| Formula | Method | Result |
|---|---|---|
| BBB adsorbed on Mo(110) | rev-vdW-DF2 | net QTAIM charge on the adsorbate -1.46 e; adsorption-induced work function change at a coverage of one adsorbate per 1.12 nm² 0.25 eV; largest harmonic frequency of the adsorbed species 1006 1/cm |
| CH3CHNHCH3 adsorbed on the Ru(10-15) surface | rev-vdW-DF2 | net QTAIM charge on the adsorbate -0.09 e; adsorption-induced work function change at a coverage of one adsorbate per 1.35 nm² -0.63 eV; largest harmonic frequency of the adsorbed species 3256 1/cm |